| formula | case | theory | remark | peak position of the electron-impact ionization cross section [eV] |
|---|---|---|---|---|
| gaseous SbH(NEtMe)2 | name: bis(ethylmethylamido)hydridoantimony | binary-encounter-Bethe (BEB) theory on Hartree-Fock orbitals with an ωB97M-V threshold | not checked against measurements | 72 |
| gaseous GeH2F2 | name: difluorogermane | binary-encounter-Bethe (BEB) theory on G0W0 levels//ωB97X-D3(BJ) | not checked against measurements | 96 |
| gaseous Si(O)H | name: hydridooxosilicon | binary-encounter-Bethe (BEB) theory on G0W0 levels//ωB97X-D3(BJ) | not checked against measurements | 73 |
| gaseous SbO2F | name: fluorodioxoantimony | binary-encounter-Bethe (BEB) theory on G0W0 levels//ωB97X-D3(BJ) | not checked against measurements | 92 |
| gaseous n-Si4H10 | name: tetrasilane | binary-encounter-Bethe (BEB) theory on G0W0 levels//ωB97X-D3(BJ) | not checked against measurements | 56 |
| gaseous SiF3(OH) | name: trifluoro(hydroxy)silane | binary-encounter-Bethe (BEB) theory on G0W0 levels//ωB97X-D3(BJ) | not checked against measurements | 111 |
| gaseous Ge(SiMe3)Cl3 | name: trichloro(trimethylsilyl)germane | binary-encounter-Bethe (BEB) theory on G0W0 levels//ωB97X-D3(BJ) | not checked against measurements | 67 |
| gaseous SiF3(NHtBu) | name: (tert-butylamino)trifluorosilane | binary-encounter-Bethe (BEB) theory on G0W0 levels//ωB97X-D3(BJ) | not checked against measurements | 88 |
| gaseous C2H4 | name: ethylene | binary-encounter-Bethe (BEB) theory on G0W0 levels//ωB97X-D3(BJ) | not checked against measurements | 72 |
| gaseous SiH3Me | name: methylsilane | binary-encounter-Bethe (BEB) theory on G0W0 levels//ωB97X-D3(BJ) | not checked against measurements | 65 |
| gaseous SOCl2 | name: thionyl chloride | binary-encounter-Bethe (BEB) theory on G0W0 levels//ωB97X-D3(BJ) | not checked against measurements | 76 |
| gaseous Li(OH) | name: hydroxolithium | binary-encounter-Bethe (BEB) theory on G0W0 levels//ωB97X-D3(BJ) | not checked against measurements | 73 |
| gaseous InCl2(NSi2H6) | name: dichloro(disilylamido)indium | binary-encounter-Bethe (BEB) theory on G0W0 levels//ωB97X-D3(BJ) | not checked against measurements | 69 |
| gaseous InEt2Cl | name: chlorodiethylindium | binary-encounter-Bethe (BEB) theory on G0W0 levels//ωB97X-D3(BJ) | not checked against measurements | 71 |
| gaseous BCl(AsH3) | name: (arsine)chloroboron | binary-encounter-Bethe (BEB) theory on G0W0 levels//ωB97X-D3(BJ) | not checked against measurements | 61 |
| gaseous GeCp2 | name: bis(cyclopentadienyl)germanium | binary-encounter-Bethe (BEB) theory on G0W0 levels//ωB97X-D3(BJ) | not checked against measurements | 67 |
| gaseous GeMe | name: methylgermanium | binary-encounter-Bethe (BEB) theory on G0W0 levels//ωB97X-D3(BJ) | not checked against measurements | 55 |
| gaseous HSCH2CH2SH | name: 1,2-ethanedithiol | binary-encounter-Bethe (BEB) theory on G0W0 levels//ωB97X-D3(BJ) | not checked against measurements | 66 |
| gaseous GaMe3(NMe3) | name: trimethyl(trimethylamine)gallium | binary-encounter-Bethe (BEB) theory on G0W0 levels//ωB97X-D3(BJ) | not checked against measurements | 74 |
| gaseous SrF2 | name: strontium difluoride | binary-encounter-Bethe (BEB) theory on G0W0 levels//ωB97X-D3(BJ) | not checked against measurements | 90 |